Computed values

HSE06 on r2SCAN geometries gives an O atom (bonded to 3 In and 1 Ga; 3.02 Å from the defect) at interstitial H (charge -1; as a hydroxyl; nearest metals Ga at 2.4 Å, In at 2.5 Å, In at 2.7 Å, In at 2.9 Å and In at 3.0 Å) in indium gallium oxide (amorphous, 2 In per 1 Ga) (remark: such values missed their lab check; a learned potential made the glass; the structure isn't a minimum in HSE06; it may ionize in a larger cell; metals trap two of the electrons, and in HSE06 such forms are almost never as stable as charge +1) a ¹⁷O quadrupole coupling C_Q (eQV_zz/h) of 3.20 MHz.

r2SCAN gives an O atom (bonded to 2 In and 1 Zn; to 3 In and 1 Zn without the defect; 3.18 Å from the defect) at interstitial H (charge -1; as a hydroxyl; nearest metals Zn at 2.4 Å, Zn at 2.5 Å, In at 2.9 Å, Zn at 3.0 Å and In at 3.1 Å) in indium zinc oxide (amorphous, 1 In per 2 Zn) (remark: such values missed their lab check; a learned potential made the glass; it may ionize in a larger cell; metals trap two of the electrons, and in HSE06 such forms are almost never as stable as charge +1; includes a lasting rearrangement of the glass) a ¹⁷O quadrupole coupling C_Q (eQV_zz/h) of 2.60 MHz and an asymmetry ηQ of the quadrupole coupling tensor of 0.55.

HSE06 on r2SCAN geometries gives an O atom (bonded to 4 In; 3.68 Å from the defect) at an O vacancy (charge 0; the missing O was bonded to 4 In; nearest metals In at 1.8 Å, In at 2.0 Å, In at 2.4 Å, In at 2.7 Å and In at 3.9 Å) in a-In–Ga–Zn–O with cation ratio In:Ga:Zn = 10:1:1 (remark: such values missed their lab check; a learned potential made the glass) a ¹⁷O quadrupole coupling C_Q (eQV_zz/h) of 1.57 MHz.

HSE06 on r2SCAN geometries predicts that an O atom (bonded to 3 In and 1 Ga; 3.83 Å from the defect) at interstitial H (charge -1; as H on metal; nearest metals In at 1.9 Å, In at 2.0 Å, Ga at 3.0 Å, Ga at 3.2 Å and In at 3.4 Å) in a-In–Ga–Zn–O with cation ratio In:Ga:Zn = 2:3:1 (remark: such values missed their lab check; a learned potential made the glass; the structure isn't a minimum in HSE06; usually not the lowest form at this charge) has a ¹⁷O quadrupole coupling C_Q (eQV_zz/h) of 2.75 MHz.

LAK on r2SCAN geometries predicts that an O atom (bonded to 4 Zn; 3.91 Å from the defect) at interstitial H (charge +1; as a hydroxyl; nearest metals Zn at 2.5 Å, Zn at 2.5 Å, Ga at 2.7 Å, Zn at 2.9 Å and Zn at 3.3 Å) in amorphous Ga-Zn oxide (Ga:Zn = 1:5) (remark: such values missed their lab check; a learned potential made the glass) has a ¹⁷O quadrupole coupling C_Q (eQV_zz/h) of 2.20 MHz.

r2SCAN with semicore states gives an O atom (bonded to 3 In and 1 Zn at 2.08 to 2.15 Å) in indium zinc oxide (amorphous, 2 In per 1 Zn) (defect-free, melt-quenched sample 4) (remark: such values missed their lab check; a learned potential made the glass) a ¹⁷O quadrupole coupling C_Q (eQV_zz/h) of 2.60 MHz.

r2SCAN predicts that an O atom (bonded to 4 In; 3.76 Å from the defect) at an O vacancy holding two H (charge +2; as one H on metal and a hydroxyl; the missing O was bonded to 3 In; nearest metals In at 2.2 Å, In at 2.3 Å, In at 2.4 Å, In at 3.2 Å and In at 3.2 Å) in amorphous In2O3 (remark: such values missed their lab check; a learned potential made the glass) has a ¹⁷O quadrupole coupling C_Q (eQV_zz/h) of -2.09 MHz and an asymmetry ηQ of the quadrupole coupling tensor of 0.68.

HSE06 on r2SCAN geometries predicts that an O atom (bonded to 2 In and 2 Zn; 2.97 Å from the defect) at an O vacancy holding two H (charge +2; as one H on metal and a hydroxyl; the missing O was bonded to 3 In and 1 Zn; nearest metals In at 2.1 Å, In at 2.1 Å, Zn at 2.5 Å, In at 2.6 Å and Zn at 3.2 Å) in a-In–Ga–Zn–O with cation ratio In:Ga:Zn = 2:1:3 (remark: such values missed their lab check; a learned potential made the glass) has a ¹⁷O quadrupole coupling C_Q (eQV_zz/h) of -1.48 MHz.

r2SCAN gives an O atom (neighbours Ga at 1.80 Å (which has 4 O), Zn at 1.90 Å (4 O), Zn at 1.97 Å (5 O); 3.32 Å from the defect) at an O vacancy holding one H (charge +1; as H on metal; the missing O was bonded to 1 Ga and 3 Zn; nearest metals Zn at 1.6 Å, Ga at 2.3 Å, Zn at 2.5 Å, Ga at 3.0 Å and Zn at 3.2 Å) in a-In–Ga–Zn–O with cation ratio In:Ga:Zn = 1:3:6 (remark: such values missed their lab check; a learned potential made the glass) a ¹⁷O quadrupole coupling C_Q (eQV_zz/h) of 5.55 MHz and an asymmetry ηQ of the quadrupole coupling tensor of 0.14.

LAK on r2SCAN geometries gives an O atom (bonded to 4 In; 3.15 Å from the defect) at interstitial H (charge -1; as H on metal; nearest metals In at 1.8 Å, In at 2.3 Å, In at 2.4 Å, In at 3.6 Å and In at 3.7 Å) in indium zinc oxide (amorphous, 5 In per 1 Zn) (remark: such values missed their lab check; a learned potential made the glass; usually not the lowest form at this charge; includes a lasting rearrangement of the glass) a ¹⁷O quadrupole coupling C_Q (eQV_zz/h) of 0.99 MHz.

HSE06 on r2SCAN geometries predicts that an O atom (bonded to 2 In and 2 Zn; 3.37 Å from the defect) at an O vacancy holding two H (charge 0; as one H on metal and a hydroxyl; the missing O was bonded to 2 In and 1 Ga; nearest metals Ga at 1.9 Å, In at 2.3 Å, In at 2.5 Å, Zn at 3.2 Å and Zn at 3.8 Å) in a-In–Ga–Zn–O with cation ratio In:Ga:Zn = 5:1:6 (remark: such values missed their lab check; a learned potential made the glass; it may ionize in a larger cell) has a ¹⁷O quadrupole coupling C_Q (eQV_zz/h) of 4.74 MHz.

r2SCAN with semicore states gives an O atom (bonded to 2 In and 1 Ga at 1.87 to 2.19 Å) in indium gallium oxide (amorphous, 1 In per 1 Ga) (defect-free, melt-quenched sample 7) (remark: such values missed their lab check; a learned potential made the glass) a ¹⁷O quadrupole coupling C_Q (eQV_zz/h) of 4.77 MHz.

HSE06 on r2SCAN geometries predicts that an O atom (bonded to 2 In and 1 Zn; 3.43 Å from the defect) at an O vacancy holding two H (charge +2; as one H on metal and a hydroxyl; the missing O was bonded to 2 In and 2 Zn; nearest metals Zn at 1.9 Å, In at 2.2 Å, In at 2.5 Å, Zn at 2.6 Å and Ga at 3.3 Å) in a-In–Ga–Zn–O with cation ratio In:Ga:Zn = 1:1:2 (remark: such values missed their lab check; a learned potential made the glass) has a ¹⁷O quadrupole coupling C_Q (eQV_zz/h) of 4.32 MHz.

r2SCAN predicts that an O atom (bonded to 2 In and 2 Zn; 3.82 Å from the defect) at interstitial H (charge +1; as a hydroxyl; nearest metals Zn at 2.3 Å, Zn at 2.3 Å, Zn at 2.6 Å, In at 2.6 Å and In at 2.8 Å) in amorphous In-Zn oxide (In:Zn = 1:1) (remark: such values missed their lab check; a learned potential made the glass) has a ¹⁷O quadrupole coupling C_Q (eQV_zz/h) of 3.44 MHz and an asymmetry ηQ of the quadrupole coupling tensor of 0.51.

r2SCAN with semicore states predicts that an O atom (bonded to 3 Ga at 1.80 to 2.15 Å) in glassy Ga₂O₃ (defect-free, melt-quenched sample 6) (remark: such values missed their lab check; a learned potential made the glass) has a ¹⁷O quadrupole coupling C_Q (eQV_zz/h) of 5.19 MHz.

r2SCAN with semicore states predicts that an O atom (bonded to 2 In and 2 Zn at 1.95 to 2.37 Å) in a-In–Ga–Zn–O with cation ratio In:Ga:Zn = 1:2:1 (defect-free, melt-quenched sample 8) (remark: such values missed their lab check; a learned potential made the glass) has a ¹⁷O quadrupole coupling C_Q (eQV_zz/h) of 4.10 MHz.

LAK on r2SCAN geometries gives an O atom (bonded to 3 Ga and 1 Zn; 3.96 Å from the defect) at interstitial H (charge -1; as a hydroxyl; nearest metals Zn at 2.3 Å, Ga at 2.3 Å, Ga at 2.4 Å, Ga at 2.7 Å and Ga at 3.0 Å) in gallium zinc oxide (amorphous, 5 Ga per 1 Zn) (remark: such values missed their lab check; a learned potential made the glass; metals trap two of the electrons; includes a lasting rearrangement of the glass) a ¹⁷O quadrupole coupling C_Q (eQV_zz/h) of 2.75 MHz.

HSE06 on r2SCAN geometries gives an O atom (neighbours Ga at 1.80 Å (which has 4 O), Ga at 1.80 Å (4 O); 2.68 Å from the defect) at an O vacancy with one H 3.2 Å away (charge -1; as H on metal; the missing O was bonded to 3 Ga; the metals nearest to the vacant site are Ga at 1.6 Å, In at 1.8 Å, Ga at 2.1 Å, Ga at 3.1 Å and Ga at 3.4 Å) in indium gallium oxide (amorphous, 1 In per 5 Ga) (remark: such values missed their lab check; a learned potential made the glass; metals trap two of the electrons, and in HSE06 such forms are almost never as stable as charge +1) a ¹⁷O quadrupole coupling C_Q (eQV_zz/h) of 5.44 MHz and an asymmetry ηQ of the quadrupole coupling tensor of 0.87.

r2SCAN with semicore states predicts that an O atom (bonded to 3 In and 1 Zn at 1.94 to 2.15 Å) in indium zinc oxide (amorphous, 1 In per 3 Zn) (defect-free, melt-quenched sample 5) (remark: such values missed their lab check; a learned potential made the glass; the sign means little, as η is near 1) has a ¹⁷O quadrupole coupling C_Q (eQV_zz/h) of -2.02 MHz.

LAK on r2SCAN geometries gives an O atom (bonded to 2 Ga and 1 Zn; 2.43 Å from the defect) at an O vacancy holding two H (charge +2; as one H on metal and a hydroxyl; the missing O was bonded to 1 Ga and 3 Zn; nearest metals Ga at 1.7 Å, Zn at 2.1 Å, Zn at 2.3 Å, Zn at 2.9 Å and Ga at 3.4 Å) in gallium zinc oxide (amorphous, 1 Ga per 2 Zn) (remark: such values missed their lab check; a learned potential made the glass) a ¹⁷O quadrupole coupling C_Q (eQV_zz/h) of 5.16 MHz.

r2SCAN gives an O atom (bonded to 1 In, 2 Ga and 1 Zn; 3.66 Å from the defect) at interstitial H (charge -1; as H on metal; nearest metals Zn at 1.8 Å, In at 2.0 Å, Zn at 2.6 Å, Ga at 2.8 Å and Ga at 2.9 Å) in a-In–Ga–Zn–O with cation ratio In:Ga:Zn = 1:3:2 (remark: such values missed their lab check; a learned potential made the glass; usually not the lowest form at this charge) a ¹⁷O quadrupole coupling C_Q (eQV_zz/h) of -2.15 MHz and an asymmetry ηQ of the quadrupole coupling tensor of 0.54.

HSE06 on r2SCAN geometries predicts that an O atom (bonded to 1 In and 2 Ga; to 2 In and 2 Ga without the defect; 1.93 Å from the defect) at an O vacancy (charge +2; the missing O was bonded to 2 In and 1 Ga; nearest metals In at 2.0 Å, Ga at 2.1 Å, In at 2.7 Å, Zn at 3.1 Å and Ga at 3.1 Å) in a-In–Ga–Zn–O with cation ratio In:Ga:Zn = 4:1:1 (remark: such values missed their lab check; a learned potential made the glass; the sign means little, as η is near 1) has a ¹⁷O quadrupole coupling C_Q (eQV_zz/h) of -4.10 MHz.

HSE06 on r2SCAN geometries gives an O atom (bonded to 2 Ga and 1 Zn; to 1 Ga and 2 Zn without the defect; 2.49 Å from the defect) at an O vacancy (charge 0; the missing O was bonded to 2 In and 1 Ga; nearest metals Ga at 1.4 Å, In at 2.0 Å, In at 2.0 Å, Ga at 3.1 Å and Zn at 3.1 Å) in a-InGaZnO₄ at a low density of 4.75 g/cm³ (remark: such values missed their lab check; a learned potential made the glass; the sign means little, as η is near 1) a ¹⁷O quadrupole coupling C_Q (eQV_zz/h) of -4.83 MHz.

r2SCAN with semicore states predicts that an O atom (bonded to 2 In and 1 Ga at 1.81 to 2.20 Å) in indium gallium oxide (amorphous, 1 In per 2 Ga) (defect-free, melt-quenched sample 6) (remark: such values missed their lab check; a learned potential made the glass) has a ¹⁷O quadrupole coupling C_Q (eQV_zz/h) of 5.56 MHz.